Calculated properties

With r2SCAN+rVV10, we obtain for the reaction C6H6N* + H2 → aniline + H* at a full inhibitor layer of aniline (bound by aniline + OH* → C6H6N* + H2O; 2.3 per nm²) on hydroxylated m-ZrO2(-111), bridging OH coverage 4.5 nm⁻² (1.33 nm² surface unit cell) a Bader charge of the reacting Zr atom at the transition state of 2.64 e and a Bader charge of the reacting N atom at the transition state of -1.25 e.
Calculations on the reaction O-Zr(C5H5)(NMe2)2* + H2O → O-Zr(C5H5)(NMe2)(OH)* + HNMe2 (co-reactant's ligand exchange; following O-H* + ZrCp(NMe2)3 → O-Zr(C5H5)(NMe2)2* + HNMe2; the grafted Zr is bonded to one O of the surface) on α-cristobalite SiO2(101) with 4.9 single silanols per nm² (1.63 nm² cell) with r2SCAN+rVV10 yield a Bader charge of the reacting Zr atom at the transition state of 2.48 e and a Bader charge of the reacting N atom at the transition state of -1.24 e.